Calculations on interstitial O near the interface of SiO2 on Si0.5Ge0.5(001) strained to Si (0.8 Å deep in Si0.5Ge0.5 from interface 2, bonded to 2 Si in the 0 charge state and to 2 Si in the -2 state) with HISS (remark: one site in one model; one charge is only metastable; the defect moves or rebonds away from this site; not converged with the cell's size; its depth differs with its charge; the same calculation in HSE06 missed its lab check) yield a 0/-1 CTL relative to the Si0.5Ge0.5 VBM of 3.51 eV and a 0/-2 CTL relative to the Si0.5Ge0.5 VBM of 2.24 eV.

With DFT (r2SCAN), we obtain for a Ge vacancy with added 2 H near the interface of pseudomorphic Si0.5Ge0.5 on Si(001) (3.5 Å into the Si0.5Ge0.5 from interface 1) (remark: one site in one model; the same calculation in HSE06 missed its lab check) a 0/-1 CTL relative to the Si0.5Ge0.5 VBM of 0.20 eV.